Calculations on In4Al2P5As in P3m1 with hybrid DFT (HSE06) yield an a-axis lattice constant of 4.090 Å, a unit-cell edge length c of 20.10 Å, a density of 4.237 g cm⁻³, an average distance from each atom to its closest neighbor of 2.475 Å, a minimum first-shell distance around In of 2.526 Å and a longest In bond length in the first coordination shell of 2.569 Å. Calculations on ZnAs2Te in R3m (under biaxial strain of +1% in the (0001) plane) with r2SCAN+D4 yield a mean atomic volume of 25.3 Å³/atom.